{"formula": "bare a-Al₂O₃", "case": "reacted HF (split into F (on Al) and H (on O)), 0.90 nm⁻² coverage", "xc": "r²SCAN on r²SCAN+rVV10 geometries", "remark": "one small patch, and a learned potential made the glass; other products may be lower", "adsorbate-induced vacuum level shift relative to the adsorbate-free surface [eV]": 0.25}
{"formula": "AlN(101̄0) surface with every topmost Al capped by one NH₂ and every topmost N by one H", "case": "adsorbed product of the step N-AlMe(OiPr)* + NH3 → N-Al(NH2)(OiPr)* + CH4 (earlier: AlMe2(OiPr) monomer binds at N-H and loses Me as CH4), 1.08 nm⁻² coverage", "xc": "r²SCAN on r²SCAN+rVV10 geometries", "remark": "the product may have lower forms", "adsorbate-induced vacuum level shift relative to the adsorbate-free surface [eV]": -0.17}
{"formula": "OH-terminated amorphous SiO₂ (4.1 OH nm⁻²)", "case": "adsorbed product of the step O-H* + SiH2(NEt2)2 → O-SiH2(NEt2)* + HNEt2, 0.69 nm⁻² coverage", "xc": "r²SCAN on r²SCAN+rVV10 geometries", "remark": "one small patch, and a learned potential made the glass; the surface is metastable, as it has a lower form; the product may have lower forms", "adsorbate-induced vacuum level shift relative to the adsorbate-free surface [eV]": -0.15}
{"formula": "OH-terminated amorphous HfO₂ (6.7 OH nm⁻²)", "case": "intact adsorbed AlMe2(OiPr), 0.84 nm⁻² coverage", "xc": "r²SCAN on r²SCAN+rVV10 geometries", "remark": "one small patch, and a learned potential made the glass", "adsorbate-induced vacuum level shift relative to the adsorbate-free surface [eV]": 0.17}